Calculated properties

## ThMnI$_6$ [No. 5]
r2SCAN+U+rVV10 results
calculated minimum direct band gap: 3.01 eV

## Pt$_2$U [No. 63]
GGA-PBE results
calculated density: 17.84 g/cc
energy above the convex hull of competing phases: 19 meV atom⁻¹
cohesive energy per atom: 6.50 eV atom⁻¹
DOS at the Fermi level: 1.66 per eV per atom

## Zn$_3$LaAs$_3$ [No. 194]
HSE results
calculated minimum direct band gap: 1.25 eV

## Mn$_2$Lu$_2$Si$_2$C [No. 12]
r²SCAN results
calculated bandgap: 0.00 eV